When Sc₃La₂P₄As (#44) (biaxial ε∥ = +1.6%, (010) plane) is calculated with MN15-L, the electronic DOS in a window of about ±0.2 eV centered on the Fermi energy is 0.071 states/eV per atom.
When Ti2Bi (I4/mmm) (+2% biaxial strain in the (100) plane) is calculated with r2SCAN, the electronic DOS in a window of about ±0.2 eV centered on the Fermi energy is 1.079 states/eV per atom, the E_strained − E_unstrained is 6.087 meV per atom and the mean in-plane normal stress in the tension-positive convention is 2.447 GPa.
When ZnNbSc₂ (#123) is calculated with BLYP, the electronic DOS in a window of about ±0.2 eV centered on the Fermi energy is 0.966 states/eV per atom and the ⟨vF⟩ is 2.865 10⁵ m/s.
When Cu₂HfSc₂ (#164) is calculated with BLYP, the electronic DOS in a window of about ±0.2 eV centered on the Fermi energy is 1.276 states/eV per atom.
When ZrScN (#187) is calculated with HSE06, the electronic DOS in a window of about ±0.2 eV centered on the Fermi energy is 0.238 states/eV per atom, the shear modulus (VRH average) is 75.64 GPa, the polycrystalline Young's modulus (Hill) is 189.9 GPa, the elastic stiffness c11 is 307.4 GPa, the elastic stiffness c12 is 81.92 GPa and the elastic stiffness c13 is 42.01 GPa.
When Al₃ZnSr₃Si₂ (#189) is calculated with TM (remark: doubtful), the electronic DOS in a window of about ±0.2 eV centered on the Fermi energy is 0.419 states/eV per atom.
When Cu₂AgAl (#99) is calculated with HSE06, the electronic DOS in a window of about ±0.2 eV centered on the Fermi energy is 0.218 states/eV per atom and the ⟨vF⟩ is 12.35 10⁵ m/s.
We ran BEEF-vdW on Ag₃ScY₂ (#123) (constrained to the Y₂ScCu₃ lattice) and found that its electronic DOS in a window of about ±0.2 eV centered on the Fermi energy is 0.755 states/eV per atom.
We ran vdW-DF-C09 on InZn₃Mg₄ (#123) and found that its electronic DOS in a window of about ±0.2 eV centered on the Fermi energy is 0.327 states/eV per atom.
We ran LDA on Hf2Sn (I4/mmm) (on the lattice of Ti2Sn) and found that its electronic DOS in a window of about ±0.2 eV centered on the Fermi energy is 0.522 states/eV per atom and its ⟨vF⟩ is 3.347 10⁵ m/s.
When niobium arsenide (#187) is calculated with LDA, the electronic DOS in a window of about ±0.2 eV centered on the Fermi energy is 0.207 states/eV per atom, the ⟨vF⟩ is 3.367 10⁵ m/s, the ħω_p (directional average) is 2.056 eV, the unscreened plasma energy in the basal plane is 1.708 eV, the c-axis Drude plasma frequency is 2.616 eV and the orientationally averaged ρλ figure of merit is 49.27 10⁻¹⁶ Ω m².
We ran WC on ZrLiSe₂ (#164) and found that its electronic DOS in a window of about ±0.2 eV centered on the Fermi energy is 0.418 states/eV per atom and its ⟨vF⟩ is 5.051 10⁵ m/s.
When B2 rhodium aluminide (ε = +2% along [110], all other strain components zero) is calculated with v2-sregTM, the electronic DOS in a window of about ±0.2 eV centered on the Fermi energy is 0.300 states/eV per atom and the ⟨vF⟩ is 5.267 10⁵ m/s.
When Zn₂NiCoZr₂Sc₂ (#107) is calculated with PBEsol (remark: doubtful: the average over energy may be far from the value at the Fermi level itself, and can even change the other way), the electronic DOS in a window of about ±0.2 eV centered on the Fermi energy is 0.835 states/eV per atom.
We ran r2SCAN+rVV10 on Al₂IrRh (#225) and found that its electronic DOS in a window of about ±0.2 eV centered on the Fermi energy is 0.304 states/eV per atom and its ⟨vF⟩ is 4.579 10⁵ m/s.
When NbTiCN (#11) is calculated with r2SCAN+D3(BJ)-ATM, the electronic DOS in a window of about ±0.2 eV centered on the Fermi energy is 0.315 states/eV per atom.
When antiperovskite AlGd₃C (biaxial ε∥ = -2.4%, (001) plane) is calculated with HSEsol, the electronic DOS in a window of about ±0.2 eV centered on the Fermi energy is 0.310 states/eV per atom, the spin polarization ratio near the Fermi energy is -13.01 %, the max. atomic spin moment ms is 7.031 Bohr magnetons, the E_strained − E_unstrained is 17.23 meV per atom and the mean in-plane normal stress in the tension-positive convention is -5.038 GPa.
We ran PBEsol+D3(BJ) on BaSr2Ca3 (P4/mmm) and found that its electronic DOS in a window of about ±0.2 eV centered on the Fermi energy is 1.392 states/eV per atom.
We ran PBEsol+U+SOC on Zn₂Ca₃Ba (#99) and found that its electronic DOS in a window of about ±0.2 eV centered on the Fermi energy is 0.847 states/eV per atom.
When copper germanium telluride (#44) (biaxial ε∥ = -1%, (010) plane) is calculated with HSE06, the electronic DOS in a window of about ±0.2 eV centered on the Fermi energy is 0.058 states/eV per atom, the E_strained − E_unstrained is 1.727 meV per atom and the mean in-plane normal stress in the tension-positive convention is -1.048 GPa.
When Y₃N₂ (#164) is calculated with LDA, the electronic DOS in a window of about ±0.2 eV centered on the Fermi energy is 0.422 states/eV per atom.
We ran SCAN+rVV10 on HfNb3Sn2 (Amm2) and found that its electronic DOS in a window of about ±0.2 eV centered on the Fermi energy is 0.647 states/eV per atom.
When HfSe (P63/mmc) is calculated with optB88-vdW (remark: doubtful), the electronic DOS in a window of about ±0.2 eV centered on the Fermi energy is 0.353 states/eV per atom and the ⟨vF⟩ is 4.201 10⁵ m/s.
We ran r2SCAN+SOC on WPbF₆ (#149) and found that its electronic DOS in a window of about ±0.2 eV centered on the Fermi energy is 1.111 states/eV per atom.